rhombohedral SrCa₂CdO₄ [R3̄m] by r²SCAN -> calculated density 4.98 g/cc, decomposition energy (negative if stable) 25 meV per atom, cohesive energy (E_coh) 4.95 eV/atom
rhombohedral Ba₃ZnO₄ [R3̄c] by phonons at Γ and the response to a field (r²SCAN+rVV10) -> static permittivity entered in the AMSET transport calculation 20.7, ħω_po 47 meV